Simulation summary

cubic Zr6CuZn in No. 200 by r2SCAN meta-GGA -> D(EF) 1.06 per eV per atom
tetragonal Cu9ZnAl2 in No. 123 by r2SCAN meta-GGA -> D(EF) 0.31 per eV per atom
Ni5Zn4Ga in P4/mmm by r2SCAN meta-GGA -> D(EF) 0.38 per eV per atom
hexagonal SrAuSn in No. 187 by r2SCAN meta-GGA -> D(EF) 0.30 per eV per atom
monoclinic YPt2Ga3 in No. 12 by r2SCAN meta-GGA -> D(EF) 0.41 per eV per atom
cubic NiZr2S4 in No. 227 by r2SCAN meta-GGA -> D(EF) 0.22 per eV per atom
tetragonal BaCo4B4 in No. 86 by r2SCAN meta-GGA -> D(EF) 0.35 per eV per atom
cubic HfSn in No. 198 by r2SCAN meta-GGA -> D(EF) 0.86 per eV per atom
Ca2Cu17 in R-3m by r2SCAN meta-GGA -> D(EF) 0.31 per eV per atom
Mn2Co4Zn2C in I4/mmm by r2SCAN meta-GGA -> D(EF) 0.51 per eV per atom
Sc3Pd4In4 in Immm by r2SCAN meta-GGA -> D(EF) 0.43 per eV per atom
orthorhombic ZrIn2 in No. 65 by r2SCAN meta-GGA -> D(EF) 0.35 per eV per atom
tetragonal SrCu2Al2 in No. 139 by r2SCAN meta-GGA -> D(EF) 0.49 per eV per atom
tetragonal Sc2Ni3RhSi4 in No. 115 by r2SCAN meta-GGA -> D(EF) 0.40 per eV per atom
orthorhombic Fe8RhS8 in No. 69 by r2SCAN meta-GGA -> D(EF) 0.27 per eV per atom
orthorhombic Ta2Cr4Si5 in No. 72 by r2SCAN meta-GGA -> D(EF) 0.52 per eV per atom